DFT results

(0001) surface of β-Si3N4 bearing 6.0 NH2 and 6.0 NH per square nanometer, band of the antisymmetric deformation of CH3 bonded to C (2 modes per cell) at the reacting site after the step N-H* + Si(nPr)Cl3 → N-Si(nPr)Cl2* + HCl, 1.5 nm² per periodic cell
functional: GGA-PBEsol
remark: not checked against measurements; the product may have lower forms
surface-normal component of the infrared intensity per cell: 7.4 km/mol

bare silicon (001) surface with a 2×1 reconstruction, band of the Si-H stretch of SiH bonded to C and two Cl (one mode per cell) at the reacting site after the step SiH2Cl2(g) → SiHCl2* + H* (at the two atoms of one dimer (bare Si and bare C)), 2.4 nm² per periodic cell
functional: r2SCAN+rVV10
remark: not checked against measurements; this method's intensities are noisy on Si and Ge, and weak ones by twofold or more; the product may have lower forms
surface-normal component of the infrared intensity per cell: 0.5 km/mol